Simulation summary

Q: What does hybrid DFT (HSE06) give for a Si dangling bond (backed by three Si, a model of the Pb1 centre) near the interface of SiO2 on Si(001), model 4 (0.8 Å into the Si from interface 2) (remark: one site in one model; one charge is only metastable; this method failed its lab check)?
A: The transition level above valence band of Si (+1/0) is -0.07 eV, the transition level below conduction band of Si (+1/0) is 1.19 eV, the transition level above valence band of amorphous SiO2 (+1/0) is 3.87 eV and the transition level below conduction band of amorphous SiO2 (+1/0) is 3.60 eV.

Q: What does DFT (r2SCAN) give for an O vacancy near the interface in HfO2/SiO2/Si(001) (2.6 Å into the amorphous SiO2 from interface 3, the second interface of SiO2 with HfO2, at a site bonded to 1 Hf + 1 Si) (remark: one site in one model; the same calculation in HSE06 missed its lab check)?
A: The transition level above valence band of Si (+2/0) is 0.07 eV.

Task: estimate the HISS result for a Si dangling bond (backed by three Si, a model of the Pb1 centre) with B in place of the Si near the interface of Si4O5N2 on Si(001) (1.1 Å into the Si from interface 2) (remark: one site in one model; one charge is only metastable; the same calculation in HSE06 missed its lab check).
Answer: transition level above valence band of Si (0/-1) 1.42 eV